| Formula | Case | Functional | Remark | Gibbs free energy change from the separated reactants to the product complex at 25 °C [kJ/mol] |
|---|---|---|---|---|
| H<sub>3</sub>PO<sub>4</sub>-assisted hydrolysis of the Si-O bond of Si(C<sub>2</sub>H<sub>5</sub>)(OH)<sub>2</sub>-OSiH<sub>3</sub> in water (cluster model of a low-k film or silane monolayer) | 3 further explicit waters, etchant at 1 mol/L, associative path | ωB97M-V/SMD//B3LYP-D4 | this method missed its lab check | 39.5 |
| hydrolytic cleavage of the aluminum–oxygen bond of the Al<sub>2</sub>O<sub>3</sub> model compound AlF<sub>2</sub>(H<sub>2</sub>O)-OAl(OH)<sub>2</sub>(H<sub>2</sub>O) by H2O in an aqueous medium | 3 further explicit waters, in pure water, hydrolysis | ωB97M-V/C-PCM//B3LYP-D4 | this method missed its lab check; includes the metal's uptake of water; the metal may hold too few waters; forms with a further bridge, which can be much lower, were left out | -38.7 |